Computed values

Within an independent-particle absorption spectrum (r2SCAN+rVV10, shifted to HSE06's gap), tetragonal CsPb2Br5 in I4/mcm (gap: HSE06, wavelength: 589, thickness: 500) (remark: on HSE06's gap) is found to have an α at λ = 589 nm of 0.00 per μm, a theoretical maximum solar cell efficiency for a film 500 nm thick of 0.0 %, an index of refraction at 589 nm of 2.25, an optical birefringence at 589 nm of 0.100 and an Abbe no. of 16.5.
Within an independent-particle absorption spectrum (r2SCAN+rVV10, shifted to HSE06's gap), As1 Cl6 Cs2 In1 in Fm-3m (gap: HSE06, wavelength: 589, thickness: 500) (remark: on HSE06's gap) is found to have an α at λ = 589 nm of 31.51 per μm, a theoretical maximum solar cell efficiency for a film 500 nm thick of 16.2 %, an index of refraction at 589 nm of 2.83 and an optical birefringence at 589 nm of 0.000.
Fe1 H6 Sr2 in Fm-3m (gap: G0W0, wavelength: 589, thickness: 500) was studied in an independent-particle absorption spectrum (r2SCAN, shifted to G0W0's gap) (remark: on G0W0's gap), where its α at λ = 589 nm equals 0.00 per μm, its theoretical maximum solar cell efficiency for a film 500 nm thick equals 1.8 %, its index of refraction at 589 nm equals 2.03, its optical birefringence at 589 nm equals 0.000 and its Abbe no. equals 24.3.